Calculated properties

formula	space group	system	method	median free path of the heat carriers [nm]	median group speed of heat-conducting phonon modes [km/s]	median heat-carrier lifetime [ps]
Ca7Mg2N6	#12	at T = 300 K	r2SCAN meta-GGA	6.0	3.9	1.4